DFT results

Ta2Co8NiGa [P3m1]
functional: PBEsol+DMFT
largest lasting moment of a d shell in the paramagnet: 0.655 μB
largest instantaneous moment of a d shell: 1.551 μB
mass enhancement of the quasiparticles: 1.620

UCo2Ge2 [#139]
functional: SevenNet-l3i5 (machine-learned potential)
remark: without LO-TO splitting
highest zone-center phonon frequency: 280 cm-1

H2CdF4 [C2/m], on the lattice of H2HgF4
functional: rev-vdW-DF2
mean distance to the nearest neighbour: 1.287 Å
mean distance from the Cd site to its 2 nearest neighbours: 2.128 Å

Rb3AlF6 [#87]
functional: DFT-HSE06
calculated band gap: 8.38 eV

Ru4CoAl5 [#123], at the lattice parameters of Cu4CoAl5
functional: DFT-r2SCAN
mean distance to the nearest neighbour: 2.531 Å
mean distance from the Ru site to its first shell of neighbours: 2.652 Å

Sn3Hg3Se5Te [#99]
functional: DFT-HSE06
calculated band gap: 0.00 eV

Sr2RuCuZn6 [C2/m]
functional: BEEF-vdW
volume: 22.1 Å³/atom

PbSiCl6 [#225]
functional: DFT-r2SCAN
remark: doubtful
hole mass (harmonic mean over directions): 1.635 m_e